Calculated properties

the gas-phase reaction InH2(NMe2) → InH3 + MeN=CH2 | transition-state theory on ωB97M(2)//PBE0-D3(BJ) (remark: not checked against measurements) | log10 of the high-pressure-limit unimolecular rate constant k∞ in s⁻¹ at 200 °C -2.9 | log10 of the high-pressure-limit unimolecular rate constant k∞ in s⁻¹ at 300 °C -0.1 | log10 of the high-pressure-limit unimolecular rate constant k∞ in s⁻¹ at 400 °C 2.0
gas-phase reaction AlH2(OiPr) → AlH3 + Me2CO | transition-state theory on PBE0-D3(BJ) (remark: not checked against measurements; the saddle lies below the separated products) | log10 of the high-pressure-limit unimolecular rate constant k∞ in s⁻¹ at 200 °C -2.7 | log10 of the high-pressure-limit unimolecular rate constant k∞ in s⁻¹ at 300 °C 0.8 | log10 of the high-pressure-limit unimolecular rate constant k∞ in s⁻¹ at 400 °C 3.3
gas-phase reaction SiH3(NEt2) → SiH4 + EtN=CHMe | transition-state theory on ωB97M(2)//PBE0-D3(BJ) (remark: not checked against measurements) | log10 of the high-pressure-limit unimolecular rate constant k∞ in s⁻¹ at 200 °C -20.8 | log10 of the high-pressure-limit unimolecular rate constant k∞ in s⁻¹ at 300 °C -14.8 | log10 of the high-pressure-limit unimolecular rate constant k∞ in s⁻¹ at 400 °C -10.6
the gas-phase reaction Mg(tBu)2 → MgH(tBu) + Me2C=CH2 | transition-state theory on r2SCAN-D4//PBE0-D3(BJ) (remark: not checked against measurements) | log10 of the high-pressure-limit unimolecular rate constant k∞ in s⁻¹ at 200 °C 1.3 | log10 of the high-pressure-limit unimolecular rate constant k∞ in s⁻¹ at 300 °C 3.5 | log10 of the high-pressure-limit unimolecular rate constant k∞ in s⁻¹ at 400 °C 5.1
the gas-phase reaction SiCl3(NHEt) → SiHCl3 + HN=CHMe | transition-state theory on PBE0-D3(BJ) (remark: not checked against measurements) | log10 of the high-pressure-limit unimolecular rate constant k∞ in s⁻¹ at 200 °C -19.2 | log10 of the high-pressure-limit unimolecular rate constant k∞ in s⁻¹ at 300 °C -13.6 | log10 of the high-pressure-limit unimolecular rate constant k∞ in s⁻¹ at 400 °C -9.7
gas-phase reaction ZnH(NHtBu) → Zn + tBuNH2 | transition-state theory on r2SCAN-D4//PBE0-D3(BJ) (remark: not checked against measurements) | log10 of the high-pressure-limit unimolecular rate constant k∞ in s⁻¹ at 200 °C -13.4 | log10 of the high-pressure-limit unimolecular rate constant k∞ in s⁻¹ at 300 °C -8.7 | log10 of the high-pressure-limit unimolecular rate constant k∞ in s⁻¹ at 400 °C -5.4
the gas-phase reaction WO2(OiPr)2 → WO2(OH)(OiPr) + propene | transition-state theory on r2SCAN-D4//PBE0-D3(BJ) (remark: not checked against measurements) | log10 of the high-pressure-limit unimolecular rate constant k∞ in s⁻¹ at 200 °C -7.9 | log10 of the high-pressure-limit unimolecular rate constant k∞ in s⁻¹ at 300 °C -4.0 | log10 of the high-pressure-limit unimolecular rate constant k∞ in s⁻¹ at 400 °C -1.3
the gas-phase reaction GeCl3(NiPr2) → GeHCl3 + iPrN=CMe2 | transition-state theory on ωB97M(2)//PBE0-D3(BJ) (remark: not checked against measurements) | log10 of the high-pressure-limit unimolecular rate constant k∞ in s⁻¹ at 200 °C -16.8 | log10 of the high-pressure-limit unimolecular rate constant k∞ in s⁻¹ at 300 °C -11.5 | log10 of the high-pressure-limit unimolecular rate constant k∞ in s⁻¹ at 400 °C -7.8
gas-phase reaction BiH2(iBu) → BiH3 + Me2C=CH2 | transition-state theory on r2SCAN-D4//PBE0-D3(BJ) (remark: not checked against measurements; a lower saddle may have been missed) | log10 of the high-pressure-limit unimolecular rate constant k∞ in s⁻¹ at 200 °C -7.9 | log10 of the high-pressure-limit unimolecular rate constant k∞ in s⁻¹ at 300 °C -4.1 | log10 of the high-pressure-limit unimolecular rate constant k∞ in s⁻¹ at 400 °C -1.4
gas-phase reaction SiF3(NEtMe) → SiHF3 + MeN=CHMe | transition-state theory on PBE0-D3(BJ) (remark: not checked against measurements) | log10 of the high-pressure-limit unimolecular rate constant k∞ in s⁻¹ at 200 °C -18.7 | log10 of the high-pressure-limit unimolecular rate constant k∞ in s⁻¹ at 300 °C -13.1 | log10 of the high-pressure-limit unimolecular rate constant k∞ in s⁻¹ at 400 °C -9.2
gas-phase reaction MoHF5 → MoF4 + HF | transition-state theory on CCSD(T)//PBE0-D3(BJ) (remark: not checked against measurements; the products need a change of spin) | log10 of the high-pressure-limit unimolecular rate constant k∞ in s⁻¹ at 200 °C 6.4 | log10 of the high-pressure-limit unimolecular rate constant k∞ in s⁻¹ at 300 °C 7.7 | log10 of the high-pressure-limit unimolecular rate constant k∞ in s⁻¹ at 400 °C 8.6
gas-phase reaction BH2(OMe) → BH + MeOH | transition-state theory on PBE0-D3(BJ) (remark: not checked against measurements; the saddle lies below the separated products) | log10 of the high-pressure-limit unimolecular rate constant k∞ in s⁻¹ at 200 °C -39.4 | log10 of the high-pressure-limit unimolecular rate constant k∞ in s⁻¹ at 300 °C -29.5 | log10 of the high-pressure-limit unimolecular rate constant k∞ in s⁻¹ at 400 °C -22.5
gas-phase reaction TaCl4(NEtMe) → TaHCl4 + MeN=CHMe | transition-state theory on PBE0-D3(BJ) (remark: not checked against measurements; the saddle lies below the separated products) | log10 of the high-pressure-limit unimolecular rate constant k∞ in s⁻¹ at 200 °C -5.2 | log10 of the high-pressure-limit unimolecular rate constant k∞ in s⁻¹ at 300 °C -2.0 | log10 of the high-pressure-limit unimolecular rate constant k∞ in s⁻¹ at 400 °C 0.2
gas-phase reaction B(NEtMe)3 → BH(NEtMe)2 + MeN=CHMe | transition-state theory on ωB97M-V//PBE0-D3(BJ) (remark: not checked against measurements) | log10 of the high-pressure-limit unimolecular rate constant k∞ in s⁻¹ at 200 °C -17.6 | log10 of the high-pressure-limit unimolecular rate constant k∞ in s⁻¹ at 300 °C -12.1 | log10 of the high-pressure-limit unimolecular rate constant k∞ in s⁻¹ at 400 °C -8.2
gas-phase reaction SnCl3(OiPr) → SnHCl3 + Me2CO | transition-state theory on CCSD(T)//PBE0-D3(BJ) (remark: not checked against measurements) | log10 of the high-pressure-limit unimolecular rate constant k∞ in s⁻¹ at 200 °C -8.7 | log10 of the high-pressure-limit unimolecular rate constant k∞ in s⁻¹ at 300 °C -4.9 | log10 of the high-pressure-limit unimolecular rate constant k∞ in s⁻¹ at 400 °C -2.2
gas-phase reaction Zr(NEt2)4 → ZrH(NEt2)3 + EtN=CHMe | transition-state theory on ωB97M(2)//PBE0-D3(BJ) (remark: not checked against measurements; the saddle lies below the separated products) | log10 of the high-pressure-limit unimolecular rate constant k∞ in s⁻¹ at 200 °C -5.5 | log10 of the high-pressure-limit unimolecular rate constant k∞ in s⁻¹ at 300 °C -2.3 | log10 of the high-pressure-limit unimolecular rate constant k∞ in s⁻¹ at 400 °C 0.0